Computed values

Task: estimate the DFT-HSE06 result for a vacant gallium site neighboring an aluminum dopant on a gallium site in InGaZnO$_4$ (indium gallium zinc oxide) [P2/m] (Ga and Zn ordered in rows, charge -2, spin 1/2, about Cs symmetry, nucleus: Zn with 5 O at 1.99 to 2.08 Å, 2.08 Å from the atom with the most spin, mean of 2 alike) (remark: the sign means little, as η is near 1).
Answer: ⁶⁷Zn quadrupolar coupling constant C$_Q$ -20.5 MHz and η$_Q$ 0.92

Q: What does PBEsol on HSE06 geometries give for a vacant zinc site neighboring an aluminum dopant on a zinc site in wurtzite zinc(II) oxide [P6$_3$mc] (charge 0, spin 1/2, about C1 symmetry, nucleus: Zn with 4 O at 1.93 to 2.01 Å, 2.01 Å from the atom with the most spin)?
A: The ⁶⁷Zn quadrupolar coupling constant C$_Q$ is 9.11 MHz and the site spin magnetisation (Voronoi-cell integration) is 0.016 electrons.